DFT results

## orthorhombic Li6NiZn2Si3 (Imm2, No. 44), pair: Ni Zn
PET-OMATPES, in a cluster expansion on structures that the potential relaxed and DFT didn't results
remark: not scaled to DFT
share of antisites at 1000 K by a learned potential's cluster expansion, scaled to DFT: 66.7 %
ordering energy by a learned potential's cluster expansion, scaled to DFT: 4 meV per atom

## rhombohedral Ti5Ru6Sb3 (R3m, No. 160), pair: Sb Ti
PET-MAD scaled to r2SCAN, in a cluster expansion on structures that the potential relaxed and DFT didn't results
share of antisites at 1000 K by a learned potential's cluster expansion, scaled to DFT: 0.3 %
ordering energy by a learned potential's cluster expansion, scaled to DFT: 203 meV per atom